| crystal | space group | method | remark | mean atomic volume [A^3/atom] |
|---|---|---|---|---|
| Ge$_{2}$Si$_{3}$ | C2/c | DFT-HSE06 | - | 21.0 |
| ScZrSnC | P6$_{3}$mc | DFT-PBEsol | - | 17.6 |
| HfTiTe$_{4}$ | P2/m | r2SCAN+D3(BJ) | - | 28.9 |
| ScNb8 | I4/mmm | DFT-HSE06 | - | 18.5 |
| Cs$_{2}$KRbTe$_{2}$Se$_{4}$ | Cm | PET-OMAD-S (machine-learned potential) | - | 34.4 |
| BaScAuTe$_{3}$ | Cmcm | AM05 | - | 29.6 |
| CuGa$_{2}$PSe$_{2}$ | I$\bar{4}$m2 | DFT-PBEsol | - | 21.0 |
| PtAu$_{2}$ | P$\bar{3}$m1 | DFT-r2SCAN | - | 16.7 |
| Zr4NiZn3 | P4/mmm | DFT-PBEsol | - | 17.3 |
| TaPd | P4/mmm | DFT-r2SCAN | - | 16.0 |
| EuCa2Pb4 | Immm | DFT-PBEsol | - | 32.2 |
| Ta$_{2}$VCr | P4/mmm | HISS | - | 15.2 |
| Ta$_{5}$WAs$_{6}$ | Amm2 | PET-OMAD-S (machine-learned potential) | - | 16.5 |
| Fe$_{5}$Co$_{2}$Ni$_{5}$ | C2/m | MACE-MPA-0 (machine-learned potential) | - | 11.4 |
| Sc$_{4}$N$_{2}$Se$_{3}$ | C2/m | DFT-PBEsol | - | 18.5 |
| Lu$_{5}$ScIn$_{2}$O | I4mm | DFT-r2SCAN | - | 22.6 |
| B5P2AsSb2 | P1 | DFT-PBEsol | - | 14.2 |
| TiTaW$_{2}$ | F$\bar{4}$3m | DFT-r2SCAN | - | 16.4 |
| Zr$_{2}$TiS$_{3}$Se$_{3}$ | R3 | PET-OMat-S+D3(BJ) (machine-learned potential) | - | 22.0 |
| ScTeI | Pmmn | rVV10 | - | 34.0 |
| PoSe$_{3}$ | Im$\bar{3}$m | DFT-r2SCAN | - | 25.9 |
| ThCrS$_{3}$ | Pnma | DFT-r2SCAN | not the ground state; doubtful | 20.9 |
| BaSrMg4Ti4O14 | Cm | SevenNet-l3i5 (machine-learned potential) | - | 11.9 |
| V2WCr3 | Cmmm | DFT-r2SCAN | - | 12.7 |
| Hf2Ti2Te3S3Se2 | P1 | r2SCAN+D3(BJ) | - | 24.9 |
| Sc$_{5}$Al$_{3}$ | I4/mmm | DFT-r2SCAN | - | 20.6 |
| ScMnSi | Pnma | DFT-r2SCAN | - | 16.7 |
| BaTeS3 | Pnma | PET-OMat-S (machine-learned potential) | - | 29.6 |
| Ba$_{2}$AgO$_{4}$ | I4/mmm | SevenNet-l3i5 (machine-learned potential) | - | 17.1 |
| Pd$_{3}$Tl$_{2}$SeS | R3m | DFT-r2SCAN | - | 20.7 |
| CsLi$_{3}$Ta$_{3}$NbS$_{12}$ | R$\bar{3}$ | DFT-HSE06 | - | 19.7 |
| Y$_{2}$RuNi | Fm$\bar{3}$m | r2SCAN+rVV10 | - | 19.1 |